* GaAlAsSb (space group R3m): DFT (PBE) Debye temperature from elastic wave velocities 300.7 K
* NaGe2 (sodium germanide) (space group P-3m1): DFT (PBE) Debye temperature from elastic wave velocities 228.6 K
* hcp Au (space group P63/mmc): DFT (PBEsol) Debye temperature from elastic wave velocities 164.3 K [experiment: Au (Fm-3m): Debye temperature 175 K (Bloch-Grüneisen fit to resistivity)]
* TaZrC2 (tantalum zirconium carbide) (space group R-3m): DFT (PBEsol) Debye temperature from elastic wave velocities 642.3 K